Calculated properties

ordered TaAs₀.₅P₀.₅ (Imm2), +0.5% [010] uniaxial strain
functional: GGA-PBE
maximum first-shell Ta–neighbour separation r_max: 2.627 Å
average strain perpendicular to the loading direction: -0.182 %

K₆NbO₁₆Ta (C2), (001) plane strained biaxially by -1%
functional: GGA-PBE
maximum first-shell Ta–neighbour separation r_max: 2.074 Å
relative change in the (001) interplanar spacing: 0.920 %

O₁₀Ta₃V (Pm), P = 6 GPa
functional: DFT-LDA
maximum first-shell Ta–neighbour separation r_max: 2.226 Å
volumetric change: -5.472 %

Co₂Rh₂Ru₂TaTi (Pmmm), (001) plane strained biaxially by +2.4%
functional: GGA-PBEsol
maximum first-shell Ta–neighbour separation r_max: 2.705 Å
relative change in the (001) interplanar spacing: -2.323 %

KNaNbO₆Ta (Pmmm), (100) plane strained biaxially by -2.4%
functional: GGA-PBEsol
maximum first-shell Ta–neighbour separation r_max: 2.000 Å
relative change in the (100) interplanar spacing: 0.869 %

TaNbAsP (Cm), -1.5% uniaxial strain along [010]
functional: GGA-PBEsol
maximum first-shell Ta–neighbour separation r_max: 2.614 Å
average strain perpendicular to the loading direction: 0.492 %

ZrTa2C3 (P21/m), -0.5% uniaxial strain along [001]
functional: r²SCAN
maximum first-shell Ta–neighbour separation r_max: 2.264 Å
average strain perpendicular to the loading direction: 0.122 %

Ru₂TaW (Pmmm), P = 15 GPa
functional: GGA-PBEsol
maximum first-shell Ta–neighbour separation r_max: 2.835 Å
volumetric change: -4.493 %

Ta2O5 (Cmmm), -0.75% uniaxial strain along [010]
functional: GGA-PBEsol
maximum first-shell Ta–neighbour separation r_max: 2.180 Å
average strain perpendicular to the loading direction: 0.212 %

O₈TaV₃ (Cmmm), (100) plane strained biaxially by +1.6%
functional: GGA-PBEsol
maximum first-shell Ta–neighbour separation r_max: 2.001 Å
relative change in the (100) interplanar spacing: -0.583 %

Cl₈SbTa (Cmmm), P = 0.5 GPa
functional: PBE+D3(BJ)
maximum first-shell Ta–neighbour separation r_max: 2.388 Å
volumetric change: -3.136 %

CN₂Nb₂Ta (Immm), (001) plane strained biaxially by +1.5%
functional: GGA-PBEsol
maximum first-shell Ta–neighbour separation r_max: 2.232 Å
relative change in the (001) interplanar spacing: -1.118 %

O₅TaV (Pmn2₁), (100) plane strained biaxially by -1.5%
functional: GGA-PBE
maximum first-shell Ta–neighbour separation r_max: 2.106 Å
relative change in the (100) interplanar spacing: 1.173 %

NaO₈Ta₃ (Pmmn), -2.4% [010] uniaxial strain
functional: GGA-PBEsol
maximum first-shell Ta–neighbour separation r_max: 2.021 Å
average strain perpendicular to the loading direction: 0.765 %

C₇Ta₄Ti₂W (Cm), (001) plane strained biaxially by -2.4%
functional: r²SCAN
maximum first-shell Ta–neighbour separation r_max: 2.237 Å
relative change in the (001) interplanar spacing: 1.528 %

ordered Ta₀.₅Nb₀.₅N (Pm), (001) plane strained biaxially by -2%
functional: GGA-PBE
maximum first-shell Ta–neighbour separation r_max: 2.231 Å
relative change in the (001) interplanar spacing: 1.149 %

ordered Ta₀.₄Nb₀.₆C (Immm), +0.75% [100] uniaxial strain
functional: r²SCAN
maximum first-shell Ta–neighbour separation r_max: 2.242 Å
average strain perpendicular to the loading direction: -0.167 %

ordered Ta₀.₂₅Nb₀.₇₅P (C2), -1% [100] uniaxial strain
functional: GGA-PBEsol
maximum first-shell Ta–neighbour separation r_max: 2.525 Å
average strain perpendicular to the loading direction: 0.276 %

Co₁₁Mo₂NiTa₂ (Amm2), (001) plane strained biaxially by -0.75%
functional: GGA-PBEsol
maximum first-shell Ta–neighbour separation r_max: 2.547 Å
relative change in the (001) interplanar spacing: 0.592 %

NbO₅Ta (Pm), +1% [100] uniaxial strain
functional: GGA-PBEsol
maximum first-shell Ta–neighbour separation r_max: 2.148 Å
average strain perpendicular to the loading direction: -0.309 %

HfTa₃ (Cmmm)
functional: GGA-PBEsol
maximum first-shell Ta–neighbour separation r_max: 3.420 Å

Na₂NbO₆Ta (Amm2)
functional: GGA-PBE
maximum first-shell Ta–neighbour separation r_max: 2.076 Å

HfTa (Cmmm)
functional: GGA-PBE
maximum first-shell Ta–neighbour separation r_max: 2.969 Å

Al₆TaTi (Cmmm), (001) plane strained biaxially by +1.5%
functional: DFT-LDA
maximum first-shell Ta–neighbour separation r_max: 2.877 Å
relative change in the (001) interplanar spacing: -0.347 %